| Formula | Case | Theory | Remark | Result |
|---|---|---|---|---|
| pristine In0.5Ga0.5As (110) facet | surface Ga atom (bonded to 3 As; 0.8 Å below the surface's top heavy atom; one of 3 alike) | HSE06 ΔSCF on r²SCAN+rVV10 geometries | its lab check passed, but had no case like this; the alloy is an ordered stand-in | core-level Ga 2p3/2 binding-energy shift (relative to the substrate's own line) 0.24 eV |
| amorphous InGaZnO4 with 6.9 OH per nm² | surface Ga atom (bonded to 3 O, and to Cl of the adsorbate; 1.1 Å below the adsorbate-free surface's top heavy atom) beside reacted SiH2Cl2 (split into ClH2Si (on O) and Cl (on Ga)), coverage 0.86 per nm² | PBEsol ΔSCF on r²SCAN+rVV10 geometries | its lab check passed, but had no case like this; one small patch, and a learned potential made the glass; the surface is metastable, as it has a lower form; other products may be lower | core-level Ga 2p3/2 binding-energy shift (relative to the substrate's own line) 0.69 eV |
| O-terminated TiN(111) (1 ML of O on the sites of the next N layer, with H on one third of the O atoms) | Ga atom (bonded to 3 C, and to O of the surface) of intact adsorbed GaEt3, coverage = 1.08/nm2 | RPBE ΔSCF on r²SCAN+rVV10 geometries | not checked against measurements; an idealized termination; the hole is probably overscreened in this small cell | core-level Ga 2p3/2 binding-energy shift (relative to Ga bonded to 3 C in gaseous GaEt3, after adding the adsorbate-free surface's work function) -2.71 eV |
| pristine GaAs (110) facet | surface Ga atom (bonded to 3 As, and to Cl of the adsorbate; 0.3 Å below the adsorbate-free surface's top heavy atom) beside the adsorbed product of the step HfCl4 → HfCl3* + Cl*, coverage = 0.74/nm2 | r²SCAN ΔSCF on r²SCAN+rVV10 geometries | its lab check passed, but had no case like this; the product may have lower forms | core-level Ga 2p3/2 binding-energy shift (relative to the substrate's own line) 0.14 eV; initial-state part of the Ga 2p3/2 shift (relative to the substrate's own line) -0.22 eV; final-state (screening) part of the Ga 2p3/2 shift (relative to the substrate's own line) 0.36 eV |
| gaseous methylgallium (GaMe) | Ga atom (bonded to C), molecule in vacuo | HSE06 ΔSCF on r²SCAN+rVV10 geometries | its lab check passed, but lacked some of these elements | core-level Ga 2p3/2 binding-energy shift (relative to Ga bonded to 3 C in gaseous GaMe3) 1.16 eV |
| α-cristobalite SiO2(101) surface with 4.9 single silanol groups per nm² | Ga atom (in C2H6Ga; bonded to 2 C, and to 2 O of the surface) of the adsorbed product of the step O-H* + GaMe3 → O-GaMe2* + CH4, coverage = 0.61/nm2 | HSE06 ΔSCF on r²SCAN+rVV10 geometries | not checked against measurements; the product may have lower forms | core-level Ga 2p3/2 binding-energy shift (relative to Ga bonded to 3 C in gaseous GaMe3) -0.16 eV |
| bare (010) face of beta-Ga2O3 | surface Ga atom (bonded to 3 O, and to Cl of the adsorbate; 0.1 Å below the adsorbate-free surface's top heavy atom; one of 2 alike) beside the adsorbed product of the step MoO2Cl2 → MoO2Cl* + Cl*, coverage = 0.73/nm2 | r²SCAN ΔSCF on r²SCAN+rVV10 geometries | its lab check passed, but had no case like this; the surface is metastable, as it has a lower form; the product may have lower forms | core-level Ga 2p3/2 binding-energy shift (relative to the substrate's own line) 0.66 eV; initial-state part of the Ga 2p3/2 shift (relative to the substrate's own line) 0.77 eV; final-state (screening) part of the Ga 2p3/2 shift (relative to the substrate's own line) -0.11 eV |
| bare GaN(10-10) | surface Ga atom (bonded to 3 N, and to O of the adsorbate; level with the adsorbate-free surface's top heavy atom) beside intact adsorbed acetic acid, coverage 1.01 per nm² | r²SCAN ΔSCF on r²SCAN+rVV10 geometries | its lab check passed, but had no case like this; at best metastable, as a reacted form is lower | core-level Ga 2p3/2 binding-energy shift (relative to the substrate's own line) 0.34 eV; initial-state part of the Ga 2p3/2 shift (relative to the substrate's own line) 0.01 eV; final-state (screening) part of the Ga 2p3/2 shift (relative to the substrate's own line) 0.33 eV |
| pristine AlN (10-10) facet | Ga atom (in CH3Ga; bonded to C, and to 2 N and Al of the surface) of reacted GaMe3 (split into CH3Ga (on Al and N) and 2 × CH3 (on Al)), coverage = 1.08/nm2 | r²SCAN ΔSCF on r²SCAN+rVV10 geometries | not checked against measurements; other products may be lower | core-level Ga 2p3/2 binding-energy shift (relative to Ga bonded to 3 C in gaseous GaMe3) -0.18 eV; initial-state part of the Ga 2p3/2 shift (relative to Ga bonded to 3 C in gaseous GaMe3) 1.30 eV; final-state (screening) part of the Ga 2p3/2 shift (relative to Ga bonded to 3 C in gaseous GaMe3) -1.48 eV |
| adsorbate-free W(110) | Ga atom (in CH3Ga; bonded to C, and to 4 W of the surface) of reacted GaMe3 (split into CH3Ga (on W) and 2 × CH3 (on W)), coverage = 0.88/nm2 | PBEsol ΔSCF on r²SCAN+rVV10 geometries | not checked against measurements; other products may be lower | core-level Ga 2p3/2 binding-energy shift (relative to Ga bonded to 3 C in gaseous GaMe3, after adding the adsorbate-free surface's work function) -2.34 eV |
| clean monoclinic HfO2(-111) slab | Ga atom (bonded to 3 C, and to O of the surface) of intact adsorbed GaMe3, coverage = 0.76/nm2 | PBEsol ΔSCF on r²SCAN+rVV10 geometries | not checked against measurements | core-level Ga 2p3/2 binding-energy shift (relative to Ga bonded to 3 C in gaseous GaMe3) -1.82 eV |
| adsorbate-free Si(100) with buckled Si-Si dimers in a p(2×2) arrangement | Ga atom (bonded to 3 C, and to Si of the surface) of intact adsorbed GaEt3, coverage = 0.85/nm2 | HSE06 ΔSCF on r²SCAN+rVV10 geometries | not checked against measurements; at best metastable, as a reacted form is lower | core-level Ga 2p3/2 binding-energy shift (relative to Ga bonded to 3 C in gaseous GaEt3) -2.41 eV |